Computed values

Task: estimate the r²SCAN result for monoclinic Mg2HfTiN4 (P2/m) (+1.5% uniaxial deformation along [001], cell otherwise fixed).
Answer: elastic strain energy 3.371 meV atom⁻¹ and uniaxial stress (tension positive) 7.088 GPa

Q: What does WC give for tetragonal InAl2NP2 (I-4m2) (-3% [001] uniaxial strain)?
A: The elastic strain energy is 3.008 meV atom⁻¹ and the uniaxial stress (tension positive) is -1.722 GPa.

Task: estimate the r²SCAN result for tetragonal Hf3SnO8 (I-42m) ((001) in-plane biaxial strain of +1.2%).
Answer: elastic strain energy 5.442 meV atom⁻¹ and average in-plane stress (tensile positive) 6.370 GPa

Task: estimate the r²SCAN result for rhombohedral InGaAl3N5 (R3m) ((0001) plane strained biaxially by +3%, remaining dimensions unchanged).
Answer: elastic strain energy 27.86 meV atom⁻¹ and average in-plane stress (tensile positive) 12.27 GPa

Task: estimate the LDA result for CaGe4O9 (C2) (+0.5% biaxial strain in the (010) plane).
Answer: elastic strain energy 0.425 meV atom⁻¹ and average in-plane stress (tensile positive) 1.172 GPa

Q: What does PET-OMat-S (machine-learned potential) give for Heusler TiCu2Al ((001) in-plane biaxial strain of +1.6%)?
A: The elastic strain energy is 2.608 meV atom⁻¹ and the average in-plane stress (tensile positive) is 1.973 GPa.

Q: What does TPSS give for cubic Na3Sb (-1% [001] uniaxial strain)?
A: The elastic strain energy is 0.236 meV atom⁻¹ and the uniaxial stress (tension positive) is -0.116 GPa.

Task: estimate the r²SCAN result for orthorhombic RbNbSe3 (Cmc21) ((001) plane strained biaxially by +2%, remaining dimensions unchanged).
Answer: elastic strain energy 2.819 meV atom⁻¹ and average in-plane stress (tensile positive) 0.715 GPa

Q: What does LDA give for rhombohedral MgCN2 (R-3m) ((0001) in-plane biaxial strain of +0.75%)?
A: The elastic strain energy is 0.406 meV atom⁻¹ and the average in-plane stress (tensile positive) is 1.383 GPa.

Q: What does PBEsol give for 2H-AlP ((0001) in-plane biaxial strain of +1%)?
A: The elastic strain energy is 2.367 meV atom⁻¹ and the average in-plane stress (tensile positive) is 1.841 GPa.

Q: What does PET-OMAD-S (machine-learned potential) give for TiRh3 (Pm-3m) (-1.5% uniaxial strain along [001])?
A: The elastic strain energy is 2.275 meV atom⁻¹ and the uniaxial stress (tension positive) is -3.497 GPa.

Q: What does BLYP give for orthorhombic ordered Sc0.5Al0.5N (Pmmn) (-1.5% [100] uniaxial strain)?
A: The elastic strain energy is 3.252 meV atom⁻¹ and the uniaxial stress (tension positive) is -6.686 GPa.

Q: What does LDA give for Al5C3N (P63mc) (-0.5% uniaxial strain along [11-20])?
A: The elastic strain energy is 0.276 meV atom⁻¹ and the uniaxial stress (tension positive) is -1.519 GPa.

Q: What does PBEsol+D3 give for trigonal GaAl2PAs2 (P3m1) ((0001) in-plane biaxial strain of +2.4%)?
A: The elastic strain energy is 12.93 meV atom⁻¹ and the average in-plane stress (tensile positive) is 3.847 GPa.

Q: What does PBEsol give for beta-WSi2 (-1% [1-100] uniaxial strain)?
A: The elastic strain energy is 1.724 meV atom⁻¹ and the uniaxial stress (tension positive) is -4.211 GPa.

Q: What does LDA give for 4H-SnS2 (P63mc) ((0001) in-plane biaxial strain of +2%)?
A: The elastic strain energy is 7.574 meV atom⁻¹ and the average in-plane stress (tensile positive) is 2.693 GPa.

Q: What does PBEsol give for monoclinic BiSbV2O8 (P2) ((100) in-plane biaxial strain of +3%)?
A: The elastic strain energy is 4.357 meV atom⁻¹ and the average in-plane stress (tensile positive) is 1.311 GPa.

Task: estimate the PET-OMat-S (machine-learned potential) result for tetragonal YSi2 ((110) plane strained biaxially by +3%, remaining dimensions unchanged).
Answer: elastic strain energy 19.54 meV atom⁻¹ and average in-plane stress (tensile positive) 5.118 GPa

Task: estimate the PBEsol result for tetragonal Al2SiTe (I-42d) (+0.75% shear deformation between [001] and [100]).
Answer: elastic strain energy 0.168 meV atom⁻¹ and shearing stress (τ) 0.275 GPa

Q: What does LDA give for hexagonal CaTe (P63/mmc) (+0.5% [1-100] uniaxial strain)?
A: The elastic strain energy is 0.128 meV atom⁻¹ and the uniaxial stress (tension positive) is 0.281 GPa.

Q: What does r²SCAN give for Zr2N2S (P-3m1) (-2.4% uniaxial strain along [0001], other dimensions held)?
A: The elastic strain energy is 7.527 meV atom⁻¹ and the uniaxial stress (tension positive) is -6.704 GPa.

Q: What does Stillinger-Weber (force field) give for trigonal HgZn3STe3 (P3m1) ((10-10) plane strained biaxially by +2.4%, remaining dimensions unchanged)?
A: The elastic strain energy is 12.82 meV atom⁻¹ and the average in-plane stress (tensile positive) is 3.004 GPa.

Q: What does rigid-ion Morse (force field) give for tetragonal TiSiO4 (I-4) ((001) in-plane biaxial strain of +1.5%)?
A: The elastic strain energy is 2.435 meV atom⁻¹ and the average in-plane stress (tensile positive) is 1.293 GPa.

Task: estimate the MACE-MPA-0 (machine-learned potential) result for trigonal KGeO6I (P312) (+1.2% [1-100] uniaxial strain).
Answer: elastic strain energy 0.921 meV atom⁻¹ and uniaxial stress (tension positive) 1.559 GPa

Task: estimate the MS0 result for rhombohedral InGa3P3As (R3m) ((0001) in-plane biaxial strain of -1%) (remark: doubtful: the differences between the cells may be largely numerical noise or rounding).
Answer: elastic strain energy 1.026 meV atom⁻¹

Task: estimate the PET-MAD-S 1.6 (machine-learned potential) result for cubic SrAlF6 (Fm-3m) ((001) plane strained biaxially by +3.6%, remaining dimensions unchanged).
Answer: elastic strain energy 19.33 meV atom⁻¹ and average in-plane stress (tensile positive) 4.150 GPa

Q: What does r²SCAN give for LiVF6 (C2/m) (+1.2% uniaxial strain along [001])?
A: The elastic strain energy is 0.169 meV atom⁻¹ and the uniaxial stress (tension positive) is 0.356 GPa.

Q: What does r²SCAN give for CsK2Rb2F5 (C2/m) (-1% uniaxial strain along [001])?
A: The elastic strain energy is 0.178 meV atom⁻¹ and the uniaxial stress (tension positive) is -0.258 GPa.

Task: estimate the PBEsol result for gamma-Sr2GeSe4 ((001) in-plane biaxial strain of -0.75%).
Answer: elastic strain energy 0.482 meV atom⁻¹ and average in-plane stress (tensile positive) -0.370 GPa

Q: What does PBEsol give for brownmillerite Sr2In2O5 (+1% [001] uniaxial strain)?
A: The elastic strain energy is 0.616 meV atom⁻¹ and the uniaxial stress (tension positive) is 1.287 GPa.

Q: What does vdW-DF2 give for Ba2LaTaO6 (C2/m) (-1% biaxial strain in the (001) plane)?
A: The elastic strain energy is 1.953 meV atom⁻¹ and the average in-plane stress (tensile positive) is -1.816 GPa.

Q: What does r2SCAN+rVV10 give for rhombohedral GeBi2Te4 (R-3m) (+1.5% [1-100] uniaxial strain)?
A: The elastic strain energy is 1.327 meV atom⁻¹ and the uniaxial stress (tension positive) is 0.882 GPa.